DFT results

rev-vdW-DF2 predicts that the surface reaction Ta(NH)I4* → TaI4* + NH* on the N termination of ε-phase TaN(10-11) has a Ta-N distance in the transition state (breaking bond) of 3.00 Å, a magnitude of the transition state's imaginary frequency (rigid slab) of 24 cm-1, a net Bader charge on the adsorbate in the transition state of -1.16 e and a zero-point correction to the forward barrier of -0.01 eV.